## HfTiV<sub>2</sub>O<sub>8</sub> (space group Pm)
PBE+U results
largest local magnetic moment (spin contribution): 0.734 μ_B

## BaMnS3 (space group P63/mmc), spins ferromagnetic
DFT (PBEsol) results
largest local magnetic moment (spin contribution): 2.702 μ_B

## LiCoPbO4 (space group Imma)
PBE+U results
largest local magnetic moment (spin contribution): 0.000 μ_B

## chromium(II) bromide (space group P-1), +0.5% (001) biaxial strain
DFT-LDA results
largest local magnetic moment (spin contribution): 4.016 μ_B

## Co2V4O13 (space group C2/m)
PBE+U results
largest local magnetic moment (spin contribution): 2.670 μ_B

## Ca<sub>2</sub>NiVO<sub>6</sub> (space group Fm-3m)
PBE+U results
largest local magnetic moment (spin contribution): 1.540 μ_B

## Cs<sub>4</sub>Cr<sub>2</sub>O<sub>5</sub> (space group C2/c)
r2SCAN meta-GGA results
largest local magnetic moment (spin contribution): 2.640 μ_B

## LiMgCrF<sub>6</sub> (space group P321)
PBE+U results
largest local magnetic moment (spin contribution): 2.920 μ_B

## Cs4MnAs2Cl12 (space group R-3m), +1.5% uniaxial strain along [1-100], other dimensions held
DFT (PBE) results
largest local magnetic moment (spin contribution): 4.663 μ_B

## Cr<sub>2</sub>MoO<sub>9</sub> (space group P4/mmm)
DFT-LDA results
largest local magnetic moment (spin contribution): 0.110 μ_B

## CaTi<sub>4</sub>O<sub>8</sub> (space group R-3m)
DFT (PBE) results
largest local magnetic moment (spin contribution): 0.359 μ_B

## Hg<sub>4</sub>CrGaO<sub>7</sub> (space group P6<sub>3</sub>/mmc)
PBE+U results
largest local magnetic moment (spin contribution): 3.090 μ_B